At the HISS level, Zr2Ni2Sn (Cmmm) shows a DOS within ~0.2 eV of EF of 0.416 states/eV per atom.
At the r²SCAN+D3(BJ) level, InAlSe2Te (#8) (-0.8% biaxial strain in the (001) plane) shows a DOS within ~0.2 eV of EF of 0.054 states/eV per atom, a strain energy of 1.330 meV atom⁻¹ and a mean biaxial stress (tension positive) of -1.030 GPa.
At the rVV10 level, Ge2S3 (#12) (remark: doubtful: it relaxed to a cell whose proportions differ from the given one's by over 8%) shows a DOS within ~0.2 eV of EF of 0.429 states/eV per atom, a Voigt–Reuss–Hill shear modulus of 13.54 GPa, a polycrystalline Young's modulus (Hill) of 36.71 GPa, an elastic stiffness constant C11 of 93.80 GPa, an elastic stiffness constant C12 of 38.69 GPa and an elastic stiffness constant C13 of 25.77 GPa. In experiments on Ge2S3 (amorphous), the shear modulus is 10.46 GPa (glass, listed for glass transition range).
According to PBEsol+D3, CaMgSb (I4/mmm) has a DOS within ~0.2 eV of EF of 0.252 states/eV per atom.
According to HSE06, C15 TaCo2 (Fd-3m) has a DOS within ~0.2 eV of EF of 0.642 states/eV per atom, a spin polarisation in the vicinity of the Fermi level of -24.08 % and a highest spin moment of any atom of 2.256 μ_B.
At the mBEEF level, ScTiMn4 (#216) (remark: doubtful) shows a DOS within ~0.2 eV of EF of 0.539 states/eV per atom, a spin polarisation in the vicinity of the Fermi level of 23.66 % and a highest spin moment of any atom of 1.238 μ_B.
At the HSE06 level, Co3TlAl2 (#123) (on the lattice of Co3GeAl2) shows a DOS within ~0.2 eV of EF of 0.240 states/eV per atom.
According to HSE12, WTaNbRu3 (P4mm) has a DOS within ~0.2 eV of EF of 0.467 states/eV per atom.
According to PBEsol, Ta2VC2 (#166) has a DOS within ~0.2 eV of EF of 0.382 states/eV per atom, a Drude plasma energy ħω_p averaged over directions of 4.955 eV, an intraband plasma frequency ωp (E ∥ ab) of 4.688 eV, a free-carrier plasma energy in the c direction of 5.452 eV, a (ρλ)_avg over directions of 12.07 10⁻¹⁶ Ω m² and an ab-plane ρ × λ of 13.08 10⁻¹⁶ Ω m².
According to r²SCAN+SOC, BaAu2GaGe (#119) has a DOS within ~0.2 eV of EF of 0.429 states/eV per atom.
At the rSCAN level, Pt2Au (#139) shows a DOS within ~0.2 eV of EF of 1.188 states/eV per atom and a Fermi velocity averaged over the Fermi surface of 3.720 10⁵ m/s.
At the HSE06 level, CaLa2Ir (R3m) (at 4 GPa) shows a DOS within ~0.2 eV of EF of 0.975 states/eV per atom and a Fermi velocity averaged over the Fermi surface of 3.320 10⁵ m/s.
At the MS-B86bl level, ZrPt2 (I4/mmm) shows a DOS within ~0.2 eV of EF of 0.627 states/eV per atom and a Fermi velocity averaged over the Fermi surface of 3.661 10⁵ m/s.
At the HSE12s level, ZrIrRhIn (#119) shows a DOS within ~0.2 eV of EF of 0.207 states/eV per atom and a Fermi velocity averaged over the Fermi surface of 8.912 10⁵ m/s.
According to HSE06, Ge5C (#44) has a DOS within ~0.2 eV of EF of 0.021 states/eV per atom.
According to r2SCAN, 1T-TaS2 (#164) (-1.2% biaxial strain in the (0001) plane) has a DOS within ~0.2 eV of EF of 0.492 states/eV per atom and a Fermi velocity averaged over the Fermi surface of 5.285 10⁵ m/s.